Calculated properties

Compound & Symmetry & Theory & Remark & Highest-frequency Γ mode without LO–TO splitting [cm-1] \\
\hline
Fe$_{7}$SnAl$_{4}$ & P$\bar{3}$m1 & MACE-MPA-0 (machine-learned potential) & without LO-TO splitting & 314 \\